Computed values

orthorhombic ordered Mg<sub>0.25</sub>Zn<sub>0.75</sub>F<sub>2</sub> [Immm] by vdW-DF-cx (remark: doubtful: it includes the strain energy of another functional's geometry) => enthalpy of mixing ΔH<sub>mix</sub> from the P42/mnm end members MgF<sub>2</sub> and ZnF<sub>2</sub> 1.350 meV atom⁻¹